Calculations on 1T-VSe2 (P-3m1) (+1.6% biaxial strain in the (0001) plane, other dimensions held) with r²SCAN+D3(BJ)+SOC yield a total magnetic moment per atom of 0.4 μ_B/atom.
With DFT (PBEsol), we obtain for tetragonal TaCo2Ni (P4/mmm) a total magnetic moment per atom of 0.2 μ_B/atom.